Simulation summary

| Crystal | System | Theory | Mean distance from cerium to the coordinated chlorine atoms [Å] | d_avg(Ce–OH) [Å] | Average Ce–O distance to the coordinated water molecules [Å] | Number of hydrogen bonds donated to outer-sphere water molecules | Number of H-bonds accepted from outer-shell waters |
|---|---|---|---|---|---|---|---|
| aqueous [CeCl(OH)(H2O)6]⁺ | dodecahedral, doublet | B3LYP-D4/C-PCM with 12 explicit outer waters | 2.970 | 2.356 | 2.630 | 11 | 8 |